Calculated properties

With DFT (r2SCAN), we obtain for CaLaMnNbO6 (space group P2_1, No. 4) an incompressibility of 148 GPa.
With DFT (r2SCAN), we obtain for Ag2In3 (space group P-3m1, No. 164) a √⟨v_F²⟩ of 12.11 10⁵ m/s, an a-axis plasma frequency of 7.27 eV, a Drude plasma frequency for E ∥ b of 7.27 eV and a plasma energy along the c direction of 7.48 eV.
With DFT (r2SCAN), we obtain for a ZrRu3C(211) slab (space group Pm-3m, No. 221) a surface energy γ of 2.83 J/m².
With DFT (r2SCAN), we obtain for WMn2B4 (space group Immm, No. 71) an E_f of -0.39 eV/atom.
Calculations on Zr6RhBi2 (space group P-62m, No. 189) with DFT (r2SCAN) yield a density ρ of 8.73 g/cc, a signed distance to the hull of all other phases (positive above) of -48 meV/atom, a cohesive energy of 5.43 eV/atom and a total density of states (TDOS) at EF of 0.61 per eV per atom.
With DFT (r2SCAN), we obtain for ordered In2Se0.5S2.5 (space group Pmmn, No. 59) a high-frequency dielectric constant ε∞ (r2SCAN) of 7.19.
Calculations on AgClF (space group C2/c) with hybrid DFT (HSE06) yield a theoretical smallest direct band-gap energy Eg,dir of 1.65 eV, a density ρ of 4.31 g/cc and a signed distance to the hull of all other phases (positive above) of 38 meV/atom.
With DFT (r2SCAN), we obtain for Mg3MnTe4 (space group P-4m2, No. 115) a density ρ of 3.99 g/cc, a signed distance to the hull of all other phases (positive above) of 8 meV/atom and a cohesive energy of 3.12 eV/atom.
With r2SCAN with the gap of HSE06, with independent particles, we obtain for Cs2Li2TiO4 (space group P-1) an optical constant k of the film at 532 nm of 0.00 and a real part of the film's complex refractive index at 532 nm of 1.83.
Calculations on Ta3SiN4 (space group Pm-3m, No. 221) with DFT (r2SCAN) yield a spin polarization of the current (negative for minority spin) of 0.00 %, a smallest principal plasma frequency of 8.95 eV, an ωp (maximum over directions) of 8.95 eV, a resistivity–MFP product of 6.0 10⁻¹⁶ Ω m², a product of bulk resistivity and mean free path along the most favourable axis of 6.0 10⁻¹⁶ Ω m² and a resistivity–mean free path product along the least favorable axis of 6.0 10⁻¹⁶ Ω m².
With hybrid DFT (HSE06), we obtain for ordered Sr0.75Ca0.25O (space group I4/mmm, No. 139) a theoretical band gap Eg of 4.88 eV.
Calculations on ErZn2 (space group Imma, No. 74) with r2SCAN with the coupling to phonons yield an electronic specific heat coefficient γ calculated with r2SCAN of 4.76 mJ/(mol K²).